Computed values

- As1 B4 P1 Sb2 (Amm2): PBEsol (remark: doubtful) static ε_r 11.4
- Al2 Ga1 In2 P5 (I-4m2), sheared by +2.25% between the [110] and [001] axes: r2SCAN average nearest-neighbor distance 2.406 Å, shortest Ga–neighbor distance in the first coordination shell 2.377 Å, longest Ga bond length in the first coordination shell 2.394 Å
- Cd1 Na1 Rb1 Se2 (I-4m2): SevenNet-0+D3(BJ) (machine-learned potential) enthalpy of formation -0.97 eV/atom
- Ge1 N1 Sc2 (P6₃/mmc): HSE06 lowest zone-center optical phonon frequency (negative if imaginary) 90.93 1/cm
- Nb2 Si2 Ti1 (P4/mbm): r2SCAN phonon-limited basal-plane resistivity at 300 K 34.06 μΩ-cm, e-ph resistivity at 300 K (I ∥ c) 20.56 μΩ-cm, EPC constant λ 0.156, electronic mean free path at T = 300 K 12.47 nm
- HfCo3Al2 (P4/mmm): r2SCAN+rVV10 density of electronic states g(E) within roughly 0.2 eV on either side of the Fermi level 0.481 states/eV per atom
- KNaAl2Si2 (P4mm): PBEsol bulk elastic modulus 29 GPa
- Pt1 Ta1 (P4/mmm): HISS (remark: without LO-TO splitting) maximum zone-center phonon frequency (no LO-TO splitting) 169 1/cm
- SO₂ (sulfurous anhydride) (P2₁2₁2₁): HSE06+D3 lowest zone-center optical phonon frequency (negative if imaginary) 45.14 1/cm
- As2 Cu1 Pt1 Sr2 (P-6m2): SCAN enthalpy of formation -1.08 eV/atom
- Cu2 Mg1 Sr1 Zn2 (P-3m1), fixed SrMgAu₂Zn₂ cell: LDA computed bandgap energy 0.00 eV
- Al2 As3 Ga2 Sb1 (Cmm2), uniaxially strained by +3% along [010]: GFN1-xTB (tight binding) average volume per atom 24.1 Å3/atom